Calculated properties

Crystal  Symmetry  Case  Theory  Remark  Result
boron nitride  F-43m, No. 216  (100) cleavage, with a stepped cut in a cell of 5.11 × 5.11 Å  DFT-r2SCAN  not checked against measurements; may depend on the slab's thickness  relaxed work of separation (both faces together, for the lowest structure found in r2SCAN) 9.59 J/m²
amorphous In-Zn mixed oxide with a molar In-to-Zn ratio of 2:1  -  O atom (bonded to 2 In and 2 Zn; 2.68 Å from the defect) at interstitial H (charge +1; as a hydroxyl; nearest metals Zn at 2.4 Å, In at 2.5 Å, In at 2.6 Å, In at 2.7 Å and Zn at 2.8 Å)  LAK on r²SCAN geometries  such values missed their lab check; a learned potential made the glass  quadrupole coupling C_Q of ¹⁷O -1.61 MHz
amorphous In-Ga mixed oxide with a molar In-to-Ga ratio of 1:5  -  Ga atom (bonded to 5 O; 3.62 Å from the defect) at an O vacancy (charge +2; the missing O was bonded to 3 Ga; nearest metals Ga at 1.6 Å, Ga at 2.0 Å, Ga at 2.1 Å, In at 2.9 Å and Ga at 3.6 Å)  DFT-r2SCAN  not checked against measurements; a learned potential made the glass; without the cell's charged background, about 0.2 eV higher per unit of positive charge; with the core hole its sign may differ  initial-state Ga 1s binding-energy shift (relative to its element's mean in the defect-free film) -0.23 eV; initial-state Ga 1s binding-energy shift (relative to the same atom without the defect) -0.27 eV
gas-phase dissociative electron attachment e⁻ + TeCl(NEt2) → TeCl⁻ + NEt2  -  -  PBE0-D3(BJ)//ωB97X-D3(BJ)  not checked against measurements  thermochemical threshold energy at 0 K -0.36 eV
zinc-blende GaAs  F-43m  O on As's site next to interstitial H, charge +1, spin 1/2, about Cs symmetry, nucleus: As with 4 Ga at 2.43 to 2.45 Å, 2.43 Å from the atom with the most spin, mean of 2 alike  PBEsol on HSE06 geometries  this charge is never the stable one  quadrupole coupling eQVzz/h of ⁷⁵As 15.0 MHz; net spin on the atom (in its Voronoi cell) 0.049 electrons
reaction Ru(EtCp)(dmpd)* → Ru(cyclo[C(CHCH3)CHCHCHCH])(dmpd)* + H* on Ru(0001) precovered with 7.5 CO per nm²  -  1.59 nm² cell, dmpd: 2,4-dimethylpentadienyl  harmonic transition-state theory on RPBE//rev-vdW-DF2  any barrier to entering the layer is left out; may be too fast, as any rise to the separated fragments isn't counted  log10 of the reaction probability per collision from the gas (300 °C, if the layer doesn't block it) -27.5
gas-phase dissociative ionization e⁻ + ZnMe2(OMe2) → ZnMe(OMe2) + CH3⁺ + 2 e⁻  -  -  CCSD(T)//ωB97X-D3(BJ)  not checked against measurements  thermochemical threshold energy at 0 K 13.08 eV
alpha-alumina  R-3c, No. 167  Al-site Cr, charge -2, spin 5/2, about C3 symmetry, nucleus: Cr with 3 O at 2.01 Å, part of the defect and with the most spin  DD-PBE0 on HSE06 geometries  transition-metal guests' couplings missed their lab check; the orbital term is left out, and may be large  isotropic ⁵³Cr hyperfine coupling a 16.9 MHz; axial ⁵³Cr hyperfine coupling b (A∥ = a + 2b) 1.18 MHz